Calculated properties

Within r2SCAN, Pd3RhTe6 [R3, #146] is found to have a spectral width of the hyperbolic regime of 0.00 eV and an average interband ε₂ between 800 and 2500 nm of 36.
Bi2Nb3S6 [P6_3/mcm, #193] was studied in r2SCAN, where its spectral width of the hyperbolic regime equals 0.00 eV and its average interband ε₂ between 800 and 2500 nm equals 6.4.
Within r2SCAN, Ca4AgIn3 [P4/mmm, #123] is found to have a spectral width of the hyperbolic regime of 0.00 eV and an average interband ε₂ between 800 and 2500 nm of 20.
Within r2SCAN, BaPd2In2 [I4/mmm, #139] is found to have a spectral width of the hyperbolic regime of 0.00 eV and an average interband ε₂ between 800 and 2500 nm of 40.
Within r2SCAN, Hf2Zr3In [Pmc2_1, #26] is found to have a spectral width of the hyperbolic regime of 0.00 eV and an average interband ε₂ between 800 and 2500 nm of 46.
SrSn5 [Immm, #71] was studied in r2SCAN, where its spectral width of the hyperbolic regime equals 0.00 eV and its average interband ε₂ between 800 and 2500 nm equals 54.
TaPdAl [I4mm] was studied in r2SCAN, where its spectral width of the hyperbolic regime equals 0.00 eV and its average interband ε₂ between 800 and 2500 nm equals 29.
Within r2SCAN, CuSn [Cmcm, #63] is found to have a spectral width of the hyperbolic regime of 0.00 eV and an average interband ε₂ between 800 and 2500 nm of 41.
Within r2SCAN, Ti3Nb2Mo [P21/m] is found to have a spectral width of the hyperbolic regime of 0.00 eV and an average interband ε₂ between 800 and 2500 nm of 66.
Within r2SCAN, Ni2ZnGa [P4/mmm, #123] is found to have a spectral width of the hyperbolic regime of 0.00 eV and an average interband ε₂ between 800 and 2500 nm of 11.
Within r2SCAN, EuCo2As2 [I4/mmm, #139] is found to have a spectral width of the hyperbolic regime of 0.00 eV and an average interband ε₂ between 800 and 2500 nm of 30.
YMg2Sn2 [Cmcm, #63] was studied in r2SCAN, where its spectral width of the hyperbolic regime equals 0.00 eV and its average interband ε₂ between 800 and 2500 nm equals 41.
Ca2PdAl7 [P-4m2, #115] was studied in r2SCAN, where its spectral width of the hyperbolic regime equals 0.00 eV and its average interband ε₂ between 800 and 2500 nm equals 31.
Within r2SCAN, LaAg6Zn6 [Immm, #71] is found to have a spectral width of the hyperbolic regime of 0.00 eV and an average interband ε₂ between 800 and 2500 nm of 53.
Within r2SCAN, La5Sn11 [Immm, #71] is found to have a spectral width of the hyperbolic regime of 0.00 eV and an average interband ε₂ between 800 and 2500 nm of 41.
Within r2SCAN, CuZn2Ga6 [R3, #146] is found to have a spectral width of the hyperbolic regime of 0.00 eV and an average interband ε₂ between 800 and 2500 nm of 116.
Within r2SCAN, Pt5Cu2Ga [Pbam] is found to have a spectral width of the hyperbolic regime of 0.00 eV and an average interband ε₂ between 800 and 2500 nm of 67.
Within r2SCAN, Rh5ZnB2 [Immm, #71] is found to have a spectral width of the hyperbolic regime of 0.00 eV and an average interband ε₂ between 800 and 2500 nm of 43.
Within r2SCAN, Ag4ZnGa [Pmm2] is found to have a spectral width of the hyperbolic regime of 0.00 eV and an average interband ε₂ between 800 and 2500 nm of 35.
Within r2SCAN, La6Mg5Sn [Cmmm, #65] is found to have a spectral width of the hyperbolic regime of 0.00 eV and an average interband ε₂ between 800 and 2500 nm of 32.
Within r2SCAN, Au2Al2Bi [I4/mmm] is found to have a spectral width of the hyperbolic regime of 0.00 eV and an average interband ε₂ between 800 and 2500 nm of 55.
Li3Cu4Ga2 [P-3m1] was studied in r2SCAN, where its spectral width of the hyperbolic regime equals 0.00 eV and its average interband ε₂ between 800 and 2500 nm equals 30.
BaSrNiZn [R3m, #160] was studied in r2SCAN+rVV10, where its spectral width of the hyperbolic regime equals 0.00 eV and its average interband ε₂ between 800 and 2500 nm equals 31.
Within r2SCAN, SrNiIrZn [R3m, #160] is found to have a spectral width of the hyperbolic regime of 0.00 eV and an average interband ε₂ between 800 and 2500 nm of 31.
Within r2SCAN, BaPd2In2Ga [P4/mmm] is found to have a spectral width of the hyperbolic regime of 0.00 eV and an average interband ε₂ between 800 and 2500 nm of 28.
Within r2SCAN, Fe6GaGe [P4/mmm, #123] is found to have a spectral width of the hyperbolic regime of 0.00 eV and an average interband ε₂ between 800 and 2500 nm of 39.
Within r2SCAN, PdPt2Te4 [C2/m, #12] is found to have a spectral width of the hyperbolic regime of 0.00 eV and an average interband ε₂ between 800 and 2500 nm of 44.
MgAu2In [Pmmn] was studied in r2SCAN, where its spectral width of the hyperbolic regime equals 0.00 eV and its average interband ε₂ between 800 and 2500 nm equals 41.
CaIrGa [Imma, #74] was studied in r2SCAN, where its spectral width of the hyperbolic regime equals 0.00 eV and its average interband ε₂ between 800 and 2500 nm equals 29.
Within r2SCAN, Y5MgRh6 [Immm, #71] is found to have a spectral width of the hyperbolic regime of 0.00 eV and an average interband ε₂ between 800 and 2500 nm of 39.
Within r2SCAN, Sm2NiGa9Ge2 [P4/nmm, #129] is found to have a spectral width of the hyperbolic regime of 0.00 eV and an average interband ε₂ between 800 and 2500 nm of 59.
Within r2SCAN, La2Ni2Cu3 [C2/m] is found to have a spectral width of the hyperbolic regime of 0.00 eV and an average interband ε₂ between 800 and 2500 nm of 45.